CdSe, 2D sheet by MS2 -> IP 5.17 eV
Sc₂Se₂Te, 2D sheet by rSCAN -> IP 5.94 eV
MoTe₂, 2D sheet by r²SCAN+SOC -> IP 4.87 eV
GaSe, sheet, on the lattice of GaTe by GGA-PBEsol -> IP 5.59 eV
WMoTe4, sheet, +1.6% biaxial strain in its plane by r²SCAN -> IP 5.03 eV
WTe₂, 2D sheet by SCAN -> IP 4.81 eV
GeSSe, 2D sheet, cell parameters taken from SnSSe by BLYP (remark: doubtful) -> IP 6.04 eV
GaTe, 2D sheet, ε_biax = -2% in plane by HSE06@PBE -> IP 5.66 eV
SnPtS₂Se₂, 2D sheet, ε_biax = -1.2% in plane by RPBE (remark: doubtful) -> IP 5.71 eV
Sb₂S₃, 2D sheet by PW91 -> IP 5.56 eV
SnPtS₃Se, 2D sheet by r²SCAN (remark: doubtful) -> IP 6.52 eV
ordered Sb₂Se₁.₅Te₁.₅, 2D sheet, +2.25% uniaxial strain along the shortest lattice vector, other dimensions fixed by LAK -> IP 5.29 eV
ordered GaSe₀.₅S₀.₅, 2D sheet by DFT-LDA (remark: doubtful) -> IP 6.20 eV
ordered CdSe₀.₅Te₀.₅, 2D sheet by HSE (remark: doubtful: the step to a band edge, which was taken from another method's bands, may not hold here) -> IP 4.94 eV
SnSe, 2D sheet, cell parameters taken from GeSe by GGA-PBEsol -> IP 4.12 eV
InAl₂GaSe₆, 2D sheet, ε_biax = +1.2% in plane by optB88-vdW (remark: doubtful) -> IP 6.07 eV
Ge2MoCrTe6, sheet by rVV10 -> IP 5.13 eV
GeSnS₂Se₂, 2D sheet, -2.4% uniaxial strain along the shortest lattice vector by GGA-PBEsol -> IP 5.65 eV
ordered Ga₂Se₀.₅S₂.₅, 2D sheet by PBEsol0 -> IP 6.86 eV
GeBi₂Te₄, 2D sheet by GGA-PBEsol (remark: doubtful) -> IP 5.29 eV
InSe, sheet, +0.75% biaxial strain in its plane by MS2 -> IP 6.13 eV
MgPbO₂, 2D sheet by GGA-PBEsol (remark: doubtful) -> IP 4.74 eV
InI₃, 2D sheet by WC -> IP 6.28 eV
ordered Cd₀.₅Zn₀.₅Cl₂, 2D sheet, cell parameters taken from MgZnCl₄ by HSE -> IP 8.55 eV